According to DFT (PBEsol), hexagonal Pd6Ge2S (P-62m) has a bulk modulus K of 172 GPa. According to PET-OMAD-S (machine-learned potential), rhombohedral Sr2SeTe (R-3m) has a bulk modulus K of 35 GPa. According to DFT-LDA, TiAg2 (P4/nmm) has a bulk modulus K of 139 GPa. At the HSE06 hybrid DFT level, cubic ScCuNiSn (F-43m) shows a bulk modulus K of 122 GPa. According to MACE-MPA-0 (machine-learned potential), cubic Sc2PdAg (Fm-3m) has a bulk modulus K of 81 GPa. According to PET-MAD-S 1.6 (machine-learned potential), monoclinic Ca3Zn2P4 (C2/m) has a bulk modulus K of 62 GPa. According to rVV10, Au2BrI (P-421m) has a bulk modulus K of 21 GPa. According to DFT (PBEsol), monoclinic BaSrCdSb2 (Cm) has a bulk modulus K of 33 GPa. According to DFT (PBEsol), cubic Ag3VSe4 (P-43m) has a bulk modulus K of 26 GPa. According to DFT (PBEsol), rhombohedral Ag8SeF6 (R-3) has a bulk modulus K of 40 GPa. At the PET-OMat-S (machine-learned potential) level, rhombohedral Cd4Zn3Se7 (R3m) shows a bulk modulus K of 48 GPa. According to DFT (PBEsol), monoclinic Ta3NbC2 (Pm) has a bulk modulus K of 263 GPa. At the SOGGA11 level, cubic IrPTe (P213) shows a bulk modulus K of 185 GPa. According to DFT (PBEsol), cubic Ca2AuP (Fm-3m) has a bulk modulus K of 61 GPa. According to PET-OMAD-S (machine-learned potential), tetragonal YHfAu4 (P4/mmm) has a bulk modulus K of 133 GPa. According to DFT (PBEsol), Pd3Cu2In (P-6m2) has a bulk modulus K of 147 GPa.